[r2SCANh] orthorhombic LiTaSF4 (space group Imm2): mean atomic volume = 16.2 Å³ per atom
[r2SCAN+U] orthorhombic CuPd4O5 (space group Cccm): mean atomic volume = 12.1 Å³ per atom